DFT results

DFT (r2SCAN) run on Cu2Au8In (C2/m) finished: mean Bader basin volume (Cu) = 11.2 Å³, mean Bader basin volume (Au) = 18.5 Å³, mean Bader basin volume (In) = 15.1 Å³
DFT (r2SCAN) run on hexagonal GdZnIn (P6₃/mmc) finished: mean Bader basin volume (Gd) = 19.8 Å³, mean Bader basin volume (Zn) = 20.9 Å³, mean Bader basin volume (In) = 28.1 Å³
DFT (r2SCAN) run on BaPt5Sn2 (Immm) finished: mean Bader basin volume (Ba) = 23.7 Å³, mean Bader basin volume (Pt) = 21.3 Å³, mean Bader basin volume (Sn) = 16.8 Å³
DFT (r2SCAN) run on CaNi2Sn (P63/mmc) finished: mean Bader basin volume (Ca) = 15.0 Å³, mean Bader basin volume (Ni) = 18.6 Å³, mean Bader basin volume (Sn) = 26.6 Å³
DFT (r2SCAN) run on hexagonal SmZn₅ (P6/mmm) finished: mean Bader basin volume (Sm) = 19.7 Å³, mean Bader basin volume (Zn) = 16.3 Å³
DFT (r2SCAN) run on orthorhombic Y₄PdGe₃ (Pmm2) finished: mean Bader basin volume (Y) = 16.8 Å³, mean Bader basin volume (Pd) = 29.8 Å³, mean Bader basin volume (Ge) = 28.9 Å³
DFT (r2SCAN) run on tetragonal CaYRh₂ (P4/mmm) finished: mean Bader basin volume (Ca) = 12.2 Å³, mean Bader basin volume (Y) = 14.8 Å³, mean Bader basin volume (Rh) = 25.7 Å³
DFT (r2SCAN) run on rhombohedral Ca₃Pd₇Cu₂ (R3̄m) finished: mean Bader basin volume (Ca) = 13.7 Å³, mean Bader basin volume (Pd) = 20.6 Å³, mean Bader basin volume (Cu) = 14.0 Å³
r2SCAN+U run on monoclinic Ca₆Ni₅O₁₅ (C2) finished: mean Bader basin volume (Ca) = 11.7 Å³, mean Bader basin volume (Ni) = 7.0 Å³, mean Bader basin volume (O) = 12.7 Å³
DFT (r2SCAN) run on Ti8Rh7Al15 (Imm2) finished: mean Bader basin volume (Ti) = 11.2 Å³, mean Bader basin volume (Rh) = 31.0 Å³, mean Bader basin volume (Al) = 9.5 Å³
r2SCAN+rVV10 run on monoclinic TlCrGeTe₃ (P2₁/m) finished: mean Bader basin volume (Tl) = 31.3 Å³, mean Bader basin volume (Cr) = 12.4 Å³, mean Bader basin volume (Ge) = 19.9 Å³, mean Bader basin volume (Te) = 37.2 Å³
r2SCAN+rVV10 run on monoclinic Hg₂OI (C2/c) finished: mean Bader basin volume (Hg) = 24.1 Å³, mean Bader basin volume (O) = 12.1 Å³, mean Bader basin volume (I) = 40.4 Å³